Calculated properties

r²SCAN+rVV10 gives the etch step *La + *OH + HF(g) → *La-F + H2O(g) (HF turning OH into H2O) on hydroxylated hexagonal La2O3(0001), with 10.0 OH per nm² (cell area 1.20 nm²) (remark: the surface has many forms, and lower ones may exist; the surface is metastable, as it has a lower form) a d(La–F) of the new bond in the product of 2.44 Å.